Calculated properties

Task: estimate the binary-encounter-Bethe (BEB) theory on Hartree-Fock orbitals with an ωB97M-V threshold result for gaseous LaCl3(PH3) (name: trichloro(phosphine)lanthanum) (remark: not checked against measurements; Hartree-Fock's electronic state may differ from DFT's).
Answer: electron-impact ionization rate coefficient (Maxwellian electrons, kT = 2 eV) 4.5e-16 m³/s, electron-impact ionization rate coefficient (Maxwellian electrons, kT = 3 eV) 4.1e-15 m³/s, electron-impact ionization rate coefficient (Maxwellian electrons, kT = 5 eV) 2.8e-14 m³/s and electron-impact ionization rate coefficient (Maxwellian electrons, kT = 10 eV) 1.4e-13 m³/s

Task: estimate the binary-encounter-Bethe (BEB) theory on Hartree-Fock orbitals with an ωB97M-V threshold result for gaseous POI2 (name: diiodooxophosphorus) (remark: not checked against measurements).
Answer: electron-impact ionization rate coefficient (Maxwellian electrons, kT = 2 eV) 5e-16 m³/s, electron-impact ionization rate coefficient (Maxwellian electrons, kT = 3 eV) 3.9e-15 m³/s, electron-impact ionization rate coefficient (Maxwellian electrons, kT = 5 eV) 2.3e-14 m³/s and electron-impact ionization rate coefficient (Maxwellian electrons, kT = 10 eV) 1.1e-13 m³/s

Task: estimate the binary-encounter-Bethe (BEB) theory on Hartree-Fock orbitals with an ωB97M-V threshold result for gaseous Sb(OMe)2 (name: dimethoxoantimony) (remark: not checked against measurements).
Answer: electron-impact ionization rate coefficient (Maxwellian electrons, kT = 2 eV) 5.1e-16 m³/s, electron-impact ionization rate coefficient (Maxwellian electrons, kT = 3 eV) 3.1e-15 m³/s, electron-impact ionization rate coefficient (Maxwellian electrons, kT = 5 eV) 1.7e-14 m³/s and electron-impact ionization rate coefficient (Maxwellian electrons, kT = 10 eV) 8.6e-14 m³/s

Q: What does binary-encounter-Bethe (BEB) theory on Hartree-Fock orbitals with an ωB97M-V threshold give for gaseous SiF(NMe2) (name: (dimethylamido)fluorosilicon) (remark: not checked against measurements)?
A: The electron-impact ionization rate coefficient (Maxwellian electrons, kT = 2 eV) is 3.1e-16 m³/s, the electron-impact ionization rate coefficient (Maxwellian electrons, kT = 3 eV) is 2.3e-15 m³/s, the electron-impact ionization rate coefficient (Maxwellian electrons, kT = 5 eV) is 1.4e-14 m³/s and the electron-impact ionization rate coefficient (Maxwellian electrons, kT = 10 eV) is 7.3e-14 m³/s.